With DFT-PBE, we obtain for monoclinic InCu₇O₄ [P2/m] (uniaxial strain ε = -3% along [001]) a maximum first-shell bond length around indium of 2.462 Å and a ⟨ε_⊥⟩ of 1.515 %.